Simulation summary

Crystal & Symmetry & Case & Method & Calculated bandgap [eV] \\
\hline
hexagonal Cs4SnPI3 & No. 187 & +1.5% uniaxial deformation along [0001] & LAK & 0.00 \\
orthorhombic ordered Mg0.6Zn0.4O & No. 71 & - & rSCAN & 3.37 \\